Computed values

Crystal & Space group & Case & Functional & Result \\
\hline
monoclinic CoPt₄Pd₃Si₈ & Pm & uniaxial strain ∥ [100]: +3.6% & DFT (r2SCAN) & density of states within about 0.4 eV of the Fermi energy 0.251 states/eV per atom; elastic strain energy 10.61 meV/atom; uniaxial stress σ (positive in tension) 6.322 GPa \\
KMgYN2 & P-4m2 & at 1 GPa & TPSS & electron band mass 0.32 m_e \\